First-principles data

Rb2SnF2Cl4 in C2/m, No. 12 / AM05 (remark: doubtful) / orientationally averaged effective hole mass (harmonic average) 1.510 m_e
Ti3TaN in Pm-3m, No. 221 / hybrid DFT (HSE06) (remark: without LO-TO splitting) / top zone-centre optical mode 582 cm-1
Ba2SrSb2 in P-3m1, No. 164 / DFT (r2SCAN) / orientationally averaged effective hole mass (harmonic average) 0.327 m_e
FeBr4 in Cmmm, No. 65 / r²SCANh / largest on-site spin moment 2.552 μB